Calculated properties

At the r2SCAN meta-GGA level, the (131) surface of NbMoN3 [Cmcm] shows a specific surface energy of 1.47 J/m².
According to r²SCAN+rVV10, the (112) surface of Rh$_4$Zn$_2$SnGe [P4/mmm, No. 123] has a specific surface energy of 1.58 J/m².
According to r2SCAN meta-GGA, the (01-11) surface of delta-Ni2Al3 [P-3m1] (no spin) has a specific surface energy of 1.84 J/m².
At the r²SCAN+rVV10 level, the (021) surface of Ir$_4$Si$_3$As$_2$Te$_3$ [P1, No. 1] (remark: may be polar) shows a specific surface energy of 1.42 J/m².
At the r2SCAN meta-GGA level, the (101) surface of NaGdSi$_2$N$_4$ [I-4, No. 82] (remark: may be polar) shows a specific surface energy of 1.69 J/m².
According to r2SCAN meta-GGA, the (111) surface of Mg$_2$Pt$_4$Si [P4/mmm, No. 123] has a specific surface energy of 1.60 J/m².
At the r2SCAN meta-GGA level, the (310) surface of NaBa$_{12}$Ag$_6$ [Im-3, No. 204] shows a specific surface energy of 0.41 J/m².
At the r²SCAN+rVV10 level, the (112) surface of Zr$_3$Ru$_4$Bi [P4/mmm, No. 123] shows a specific surface energy of 1.84 J/m².
At the r2SCAN meta-GGA level, the (11-1) surface of Nd8O9Se3 [P21/m] shows a specific surface energy of 0.84 J/m².
According to r2SCAN meta-GGA, the (100) surface of Hf$_2$Ni [I4/mcm, No. 140] (NM calculation) has a specific surface energy of 2.14 J/m².
According to r2SCAN meta-GGA, the (10-10) surface of Y2HfGeN2 [P63/mmc] has a specific surface energy of 1.16 J/m².
At the DFT (PBEsol) level, the (010) surface of CrSn$_6$Ge$_6$Te$_{13}$ [P1, No. 1] shows a specific surface energy of 0.34 J/m².